crystal	system	functional	remark	activation energy of the defect diffusion coefficient, charge +1, 100–400 °C [eV]	Arrhenius pre-exponential of the diffusivity as log10(D$_{0}$ in cm²/s), q = +1, T = 100–400 °C
low-density amorphous InGaZnO$_{4}$ (mass density 5.24 g/cm³) containing an H_i defect	number of atoms: 168, sample index: 8	DD-PBE0 + transition-state theory with r2SCAN prefactors	a learned potential made the glass; the activation energy is too high, to judge by measurements	1.54	-2.0